Compound & System & Functional & Lower bound for the imaginary frequency ν‡ at the saddle point [cm⁻¹] \\
\hline
(101) face of α-cristobalite (SiO2) bearing 4.9 single silanols (≡Si–OH) per square nanometre & reaction O-BH2* + H2O → O-BH(OH)* + H2 (co-reactant's ligand exchange; following O-H* + BH3 → O-BH2* + H2; the grafted B is bonded to one O of the surface), cell area 1.63 nm² & r2SCAN+rVV10 & 923 \\